Calculated properties

the reaction Al(CH3)3* → Al(CH3)2* + CH3* on Al/Ni-terminated NiAl(110) precovered with 1.2 iPr-dad per nm², 1.64 nm² cell, iPr-dad: 1,4-diisopropyl-1,4-diazabutadiene by rev-vdW-DF2 -> Al-C distance in the transition state (breaking bond) 2.93 Å, magnitude of the transition state's imaginary frequency (rigid slab) 78 cm-1, net Bader charge on the adsorbate in the transition state 0.06 e, zero-point correction to the forward barrier -0.02 eV